rev-vdW-DF2 gives the reaction RuO(Cp)* → Ru(Cp)* + O* on Ru(10-15) a Ru-O distance in the transition state (breaking bond) of 2.25 Å, a magnitude of the transition state's imaginary frequency (rigid slab) of 9 cm-1, a net Bader charge on the adsorbate in the transition state of -0.87 e and a zero-point correction to the forward barrier of -0.03 eV.
rev-vdW-DF2 predicts that the reaction Ru(OH)* → Ru* + OH* on Ru/Si-terminated CsCl-type RuSi(110) (remark: the surface itself rearranges) has a Ru-O distance in the transition state (breaking bond) of 2.91 Å, a magnitude of the transition state's imaginary frequency (rigid slab) of 94 cm-1, a net Bader charge on the adsorbate in the transition state of -1.38 e and a zero-point correction to the forward barrier of -0.01 eV.